| Compound | Space group | System | Method | Mass density ρ of the liquid phase at 1100 K from first-principles MD [g cm⁻³] | Average atomic diffusion coefficient in the melt at 1100 K from ab initio molecular dynamics [10⁻⁵ cm²/s] | N(EF) (liquid, 1100 K, AIMD) [per eV and atom] |
|---|---|---|---|---|---|---|
| rhombohedral ordered Sn0.2Ge0.8Te0.8Se0.2 | R3m | temperature: 1100, phases: melt | r²SCAN+rVV10 | 5.10 | 3.2 | 0.37 |